DFT results

Compound  System  Theory  Remark  Result
TiO2 with a rutile-type crystal structure  (001) film strained 25% of the way to the lattice of RuO2, space group P42/mnm  DFT (PBEsol)  not checked against measurements  strain energy relative to the unstrained cell 3.2 meV per formula unit; average biaxial stress (+ tensile, − compressive) -2.5 GPa; applied biaxial strain (positive for tension) -0.69 %
perovskite SrTiO3 with 3 Ba for Sr in 4 formula units  lowest arrangement found, (001) film at +2% biaxial strain, space group Pmm2  DFT-LDA  not checked against measurements; for one orientation of the dopants  strain energy relative to the unstrained cell 28.6 meV per formula unit; average biaxial stress (+ tensile, − compressive) 3.8 GPa
rutile-phase TiO2 doped substitutionally with 1 Al in place of Ti and interstitially with 1 H per 8 formula units  lowest arrangement found, (101) film clamped to the lattice of MoO2, space group P1  DFT (PBEsol)  not checked against measurements; for one orientation of the dopants  strain energy relative to the unstrained cell 81.7 meV per formula unit; average biaxial stress (+ tensile, − compressive) 8.8 GPa; in-plane strain ε∥ applied via the basal lattice parameter (> 0 for tension) 5.64 %; in-plane film strain due to the mismatch in c (positive if tensile) -5.50 %
perovskite-type SrHfO3  (001) film at 0% biaxial strain, space group Pnma  DFT-LDA  not checked against measurements  strain energy relative to the unstrained cell 0.1 meV per formula unit; average biaxial stress (+ tensile, − compressive) 0.1 GPa
perovskite-type BaTiO3  (001) film at 0% biaxial strain, space group R3m  DFT (PBEsol)  not checked against measurements  strain energy relative to the unstrained cell 0.2 meV per formula unit; average biaxial stress (+ tensile, − compressive) 0.0 GPa
TiO2 with a rutile-type crystal structure  (110) film at -3% biaxial strain, space group Imma  r2SCAN+rVV10  not checked against measurements; functionals give different space groups  strain energy relative to the unstrained cell 113.6 meV per formula unit; average biaxial stress (+ tensile, − compressive) -19.8 GPa
(Al + F)-doped rutile TiO2 (8-f.u. cell, 1 Ti replaced with Al, 1 O replaced with F)  lowest arrangement found, (101) film clamped to the lattice of SnO2, space group P1  DFT-LDA  not checked against measurements; for one orientation of the dopants  strain energy relative to the unstrained cell 145.0 meV per formula unit; average biaxial stress (+ tensile, − compressive) 12.9 GPa; in-plane strain ε∥ applied via the basal lattice parameter (> 0 for tension) 4.13 %; in-plane film strain due to the mismatch in c (positive if tensile) 9.52 %
rutile cell of 8 TiO2 formula units with 2 Ti replaced with Sc and 1 O atom removed  lowest arrangement found, (110) film clamped to the lattice of IrO2, space group Imm2  DFT-LDA  not checked against measurements; for one orientation of the dopants  strain energy relative to the unstrained cell 62.9 meV per formula unit; average biaxial stress (+ tensile, − compressive) -0.8 GPa; in-plane strain ε∥ applied via the basal lattice parameter (> 0 for tension) -3.40 %; in-plane film strain due to the mismatch in c (positive if tensile) 3.85 %
perovskite-type SrSnO3  (001) film at +1% biaxial strain, space group Pnma  DFT-LDA  not checked against measurements  strain energy relative to the unstrained cell 10.7 meV per formula unit; average biaxial stress (+ tensile, − compressive) 2.7 GPa
TiO2 with a rutile-type crystal structure  (100) film clamped to the lattice of WO2, space group C2  DFT-LDA  not checked against measurements; one mode may be slightly unstable  strain energy relative to the unstrained cell 167.9 meV per formula unit; average biaxial stress (+ tensile, − compressive) -8.2 GPa; in-plane strain ε∥ applied via the basal lattice parameter (> 0 for tension) 6.77 %; in-plane film strain due to the mismatch in c (positive if tensile) -5.62 %
perovskite BaSnO3  (001) film at +1% biaxial strain, space group Fmmm  DFT-LDA  not checked against measurements; its symmetry isn't settled  strain energy relative to the unstrained cell 13.1 meV per formula unit; average biaxial stress (+ tensile, − compressive) 3.1 GPa
Ruddlesden-Popper phase Sr3Ti2O7  (001) film at -1% biaxial strain, space group I4/mmm  DFT-LDA  not checked against measurements; its symmetry isn't settled  strain energy relative to the unstrained cell 32.2 meV per formula unit; average biaxial stress (+ tensile, − compressive) -3.6 GPa
rutile TiO2  (110) film clamped to the lattice of MoO2, space group Imma  DFT (PBEsol)  not checked against measurements  strain energy relative to the unstrained cell 152.2 meV per formula unit; average biaxial stress (+ tensile, − compressive) -8.8 GPa; in-plane strain ε∥ applied via the basal lattice parameter (> 0 for tension) 5.49 %; in-plane film strain due to the mismatch in c (positive if tensile) -5.65 %
Ruddlesden-Popper Sr2TiO4  (001) film at 0% biaxial strain, space group I4/mmm  r2SCAN+rVV10  not checked against measurements  strain energy relative to the unstrained cell 0.0 meV per formula unit; average biaxial stress (+ tensile, − compressive) 0.0 GPa
NaCl-type MgO  (001) film clamped to the lattice of VN, space group I4/mmm  DFT-LDA  not checked against measurements  strain energy relative to the unstrained cell 37.2 meV per formula unit; average biaxial stress (+ tensile, − compressive) -12.6 GPa; applied biaxial strain (positive for tension) -2.81 %
Ruddlesden-Popper phase Sr5Ti4O13  (001) film at +3% biaxial strain, space group Cmc21  DFT (PBEsol)  not checked against measurements  strain energy relative to the unstrained cell 297.4 meV per formula unit; average biaxial stress (+ tensile, − compressive) 5.1 GPa
rock-salt MgO with 4 Be for Mg in 16 formula units  one quasi-random cell, (111) film at -2% biaxial strain, space group P1  r2SCAN+rVV10  not checked against measurements; for one orientation of the dopants  strain energy relative to the unstrained cell 14.9 meV per formula unit; average biaxial stress (+ tensile, − compressive) -5.4 GPa
Hf-doped SrTiO3 perovskite (1 Hf replacing Ti per 4 f.u.)  (001) film at -3% biaxial strain, space group P4  r2SCAN+rVV10  not checked against measurements; for one orientation of the dopants  strain energy relative to the unstrained cell 77.0 meV per formula unit; average biaxial stress (+ tensile, − compressive) -8.5 GPa
TiO2 in the rutile structure with Zr occupying 1 of the Ti sites in 8 formula units  (110) film clamped to the lattice of RuO2, space group P1  DFT (PBEsol)  not checked against measurements; functionals give different space groups; for one orientation of the dopants  strain energy relative to the unstrained cell 67.3 meV per formula unit; average biaxial stress (+ tensile, − compressive) 0.9 GPa; in-plane strain ε∥ applied via the basal lattice parameter (> 0 for tension) -3.63 %; in-plane film strain due to the mismatch in c (positive if tensile) 3.79 %
rutile cell of 8 TiO2 formula units with 2 Ti replaced with Al and 1 O atom removed  lowest arrangement found, (001) film at +1% biaxial strain, space group Cm  DFT (PBEsol)  not checked against measurements  strain energy relative to the unstrained cell 5.4 meV per formula unit; average biaxial stress (+ tensile, − compressive) 2.8 GPa
perovskite SrZrO3  (001) film at -3% biaxial strain, space group P21/m  DFT (PBEsol)  not checked against measurements  strain energy relative to the unstrained cell 116.8 meV per formula unit; average biaxial stress (+ tensile, − compressive) -9.3 GPa
Ca-doped SrTiO3 perovskite (4 Ca replacing Sr per 8 f.u.)  one quasi-random cell, (001) film at -3% biaxial strain, space group P42mc  r2SCAN+rVV10  not checked against measurements; the perovskite cell's tilts and polarity may come from its cation order; for one orientation of the dopants  strain energy relative to the unstrained cell 82.2 meV per formula unit
rutile cell of 16 TiO2 formula units with 2 Ti replaced with Al and 1 O atom removed  lowest arrangement found, (001) film at -1% biaxial strain, space group Fmm2  r2SCAN+rVV10  not checked against measurements; the rutile cell can't hold a distortion that may lower it  strain energy relative to the unstrained cell 6.4 meV per formula unit; average biaxial stress (+ tensile, − compressive) -3.5 GPa
rutile cell of 8 TiO2 formula units with 2 Ti replaced with Al and 1 O atom removed  lowest arrangement found, (110) film clamped to the lattice of IrO2, space group Cm  r2SCAN+rVV10  not checked against measurements  strain energy relative to the unstrained cell 125.3 meV per formula unit; average biaxial stress (+ tensile, − compressive) 9.6 GPa; in-plane strain ε∥ applied via the basal lattice parameter (> 0 for tension) -1.32 %; in-plane film strain due to the mismatch in c (positive if tensile) 7.01 %